First-principles data

Pbcn TiO₂ (100) slab model (α-PbO₂ prototype, 8 cation layers, no substrate), pristine surface, indexed using lattice parameters 4.5, 5.5 and 4.9 Å | r2SCAN+rVV10 (remark: not checked against measurements) | mean cation–anion bond length in cation layer 1 (numbered from the surface, average of the two faces): 1.864 angstrom | mean cation–anion bond length in cation layer 2 (numbered from the surface, average of the two faces): 1.943 angstrom | mean cation–anion bond length in cation layer 3 (numbered from the surface, average of the two faces): 1.943 angstrom | mean cation–anion bond length in cation layer 4 (numbered from the surface, average of the two faces): 1.942 angstrom
a free-standing (101) film of 2 cation layers cut from tetragonal (P42/nmc) Hf0.5Zr0.5O2, indexed on a 3.6 × 3.6 × 5.2 Å cell, Hf and Zr in alternate planes, in-plane lattice relaxed, with areas as cut, bare | r2SCAN+rVV10 (remark: not checked against measurements; the film left that phase as it relaxed, and what it became depends on the search) | mean cation–anion bond length in cation layer 1 (numbered from the surface, average of the two faces): 2.148 angstrom
a free-standing (001) film of 4 cation layers cut from polar orthorhombic (Pca21) HfO2, polar axis c, with 1 × (OH⁻ added on the positive face and H⁺ added on the negative face) per 26 Å² cell | r2SCAN+rVV10 (remark: not checked against measurements) | mean nearest-neighbor cation–anion distance in cation layer 1 from the polarization's positive face: 2.077 angstrom | mean nearest-neighbor cation–anion distance in cation layer 2 from the polarization's positive face: 2.133 angstrom | mean nearest-neighbor cation–anion distance in cation layer 3 from the polarization's positive face: 2.130 angstrom | mean nearest-neighbor cation–anion distance in cation layer 4 from the polarization's positive face: 2.095 angstrom
substrate-free ZrO₂ film 8 cation layers thick, cut parallel to the (011) plane of the monoclinic P21/c crystal, NH groups replacing surface oxygen one for one, 1 per 38 Å² on each face | r2SCAN+rVV10 (remark: not checked against measurements) | mean cation–anion bond length in cation layer 1 (numbered from the surface, average of the two faces): 2.093 angstrom | mean cation–anion bond length in cation layer 2 (numbered from the surface, average of the two faces): 2.137 angstrom | mean cation–anion bond length in cation layer 3 (numbered from the surface, average of the two faces): 2.144 angstrom | mean cation–anion bond length in cation layer 4 (numbered from the surface, average of the two faces): 2.147 angstrom